Computed values

| Crystal | Space group | System | experiment | Theory | Result |
|---|---|---|---|---|---|
| Sr2MnO2Cl2 | I4/mmm | - | - | DFT (r2SCAN) | highest magnetic moment on any atom 3.97 Bohr magnetons; magnetisation μ_0M 0.00 T; energy by which FM order is favored over the best competing order -84 meV per magnetic atom |
| Sc3NiAl3Ge2 | P-62m | - | - | DFT (r2SCAN) | volume 16.8 Å³ per atom |
| CsTaN2Br6 | R3m | - | - | r²SCAN+rVV10 | formation enthalpy -1.09 eV per atom |
| KYS2 | R-3m | - | - | DFT (r2SCAN) | density 3.08 g/cm3; E_hull (compound itself excluded from the hull) -210 meV atom⁻¹; cohesion energy 4.91 eV per atom |
| Li2VSiO5 | P4/nmm | - | - | r²SCAN+U | density 3.21 g/cm3; E_hull (compound itself excluded from the hull) -5 meV atom⁻¹ |
| Ni2Ga | Pnma | no spin | - | DFT (r2SCAN) | shear modulus 59 GPa; elastic modulus (E) 160 GPa |
| PdSnF6 | I4/m | - | - | DFT (r2SCAN) | theoretical bandgap 2.08 eV |
| CoFeCrO4 | Imma | - | - | r²SCAN+U | volume 10.6 Å³ per atom |
| CrVCl4 | C2/c | - | - | PBE+U | net spin moment 0.00 μB/atom |
| Sr3MnN3 | P6_3/m | - | - | DFT (r2SCAN) | density 4.47 g/cm3; cohesion energy 4.16 eV per atom; N(E_F) 0.41 per eV per atom |
| AlF3 | R32 | - | AlF3 (R-3c): band gap 11.0 eV (approximate value) | hybrid DFT (HSE06) | theoretical bandgap 10.58 eV |
| Ba4Bi2S | P2_1/c | - | - | DFT-PBE | volume 45.2 Å³ per atom |